Crystal  Case  Method  Remark  Result
a bilayer of GaSe-type GaInS2 (S-In-Ga-S from the bottom) on PtSe2 sliding from AbC AccA to AbC BaaB stacking  sites lettered from the bottom, anions in capitals, strained to a common lattice  HSE06-D3(BJ) on r2SCAN+rVV10 geometries  not checked against measurements  change in the electrostatic potential rise from the vacuum below to the vacuum above -59.5 mV; 2D ferroelectric polarization (half the magnitude of the out-of-plane dipole change per area on switching) 0.263 pC/m
indium zinc oxide (amorphous, 1 In per 1 Zn)  O atom (bonded to 2 In and 2 Zn at 1.99 to 2.17 Å), undefected host, quenched structure no. 6  HSE06 on r2SCAN geometries  such values missed their lab check; a learned potential made the glass; the sign means little, as η is near 1  C_Q (e²qQ/h) of ¹⁷O -3.01 MHz